First-principles data

Task: estimate the DFT-HSE06 result for La3Cu2Sn4 (C2/m) ((100) in-plane biaxial strain of -2%).
Answer: V/N 26 Å^3/atom